trigonal Al1 Ca1 H1 Si1 (space group P3m1)
functional: r2SCAN
modulus of rigidity (G): 43 GPa
elastic modulus (E): 103 GPa

rhombohedral B2 O6 Sr1 Ti1 (space group R3̄)
functional: r2SCAN
cell volume per atom: 11.3 Å^3/atom